Compound & Symmetry & Theory & me* [m0] \\
\hline
Na3PN2O6 & Imm2 & PBE+D3(BJ) & 2.36 \\